Calculated properties

When Na4TbY3Te8 [R-3m] is calculated with r²SCAN+rVV10, the mean electron mass is 0.47 electron masses. When Na2TlCeBr6 [R3] is calculated with r²SCAN+U, the mean Bader charge (Na) is 0.88 e, the mean Bader charge (Tl) is 0.72 e, the mean Bader charge (Ce) is 2.00 e and the mean Bader charge (Br) is -0.75 e. When K2MnHf2Se6 [C2/m] is calculated with r²SCAN+rVV10, the electron mass (along a) is 0.57 m_e, the electron mass (along b) is 0.74 m_e and the electron mass (normal to the ab plane) is 2.5 m_e. We ran DFT (r2SCAN) on Ni3Pt3Ga2 [Pmmm] and found that its electrons per atom (filled shells, Ga 4p) is 2.3 and its band centre from the Fermi level (filled shells, Ga 4p) is -4.69 eV.